harmonic transition-state theory on rev-vdW-DF2 gives the reaction Rh(EtCp)(chd)* → Rh(chd)* + (EtCp)* on Rh(211) precovered with 7.9 O per nm² (1.78 nm² cell, chd: 1,3-cyclohexadiene) (remark: this method missed its lab check on clean surfaces' barriers; a lower path may have been missed; may be too fast, as any rise to the separated fragments isn't counted) a log10 γ (reaction probability per gas-phase collision with the surface, no blocking by the layer, 300 °C) of -0.3.
HSE06 gives Mg on Al's site next to O on N's site in wurtzite AlN [P63mc] (charge +1, spin 1/2, about Cs symmetry, nucleus: N with 4 Al at 1.88 to 1.90 Å, 2.92 Å from the atom with the most spin) an atomic p spin population ρp (PAW sphere) of 0.044 electrons.
rev-vdW-DF2 predicts that Si-terminated ZrSi2(021) with one Si atom in the surface plane replaced by Ta (lattice parameters c < a < b) (remark: this method missed its lab check on pure metals) has a Ta_Si defect formation energy with chemical potentials from solid Ta and solid Si of 2.83 eV and a segregation energy relative to the equivalent site 5.6 Å below the surface (negative if this site is favored) of 0.88 eV.
ωB97M-V//r2SCAN+rVV10 gives benzene adsorbed on Si(111), with one H on each top Si atom (molecular adsorption, coverage 0.87 nm⁻²) (remark: not checked against measurements) an E_ads (negative for stable adsorption) of -0.40 eV.
TASK on r2SCAN geometries gives InAlP2:Ge (P-4m2, 12.5% of Al sites, [Ge] = 1.4×10²¹ cm⁻³) (ordered-alloy model without spin-orbit coupling, periodic arrangement of neutral dopant atoms, undoped bulk r2SCAN cell dimensions) (remark: not checked against measurements) a net magnetisation per impurity atom of 0.99 Bohr magnetons, a site-projected magnetic moment of Ge of 0.22 Bohr magnetons and a spin moment on the atoms adjacent to Ge of 0.31 Bohr magnetons.
ωB97M-V/C-PCM//B3LYP-D4 predicts that the aqueous cleavage of the Si-Ge bond of SiH2(GeH3)-GeH3 (a cluster model of SiGe) by HF2⁻ (6 further explicit waters, etchant at 1 mol/L, associative path) (remark: this method missed its lab check; in ωB97M-V/SMD it lies below a neighboring minimum, so is no barrier from that side) has a ΔG_TS4 relative to the sum of the isolated reactants (H transfer, T = 25 °C) of 69.8 kJ/mol.
binary-encounter-Bethe (BEB) theory on Hartree-Fock orbitals with an ωB97M-V threshold gives gaseous Y(NMe2)2(OH) (name: bis(dimethylamido)(hydroxo)yttrium) (remark: not checked against measurements) an electron-impact TICS at 50 eV of 20.6 Å², an electron-impact TICS at 70 eV of 22.0 Å², an electron-impact TICS at 100 eV of 21.6 Å², an electron-impact TICS at 200 eV of 17.3 Å², an electron-impact TICS at 500 eV of 10.3 Å² and an electron-impact TICS at 1000 eV of 6.24 Å².
optB88-vdW//rev-vdW-DF2 gives CH2NH(ads) → CH2N(ads) + H(ads) on RuAl(110) with mixed Al/Ru termination (remark: not checked against measurements) a reaction energy with each species adsorbed separately of -0.61 eV.